ordered In0.5Sc0.25Al0.25N (space group No. 8) by PBE → hole mass (harmonic mean over directions) 1.405 m_e, shear modulus (Hill average) 59.50 GPa, Young's modulus (Hill average) 156.3 GPa, Poisson's ratio (Hill average) 0.314, longitudinal speed of sound in a polycrystal 6.483 km/s
BaPbZr2O6 (space group Pmm2) by r2SCAN → formation energy -3.19 eV/atom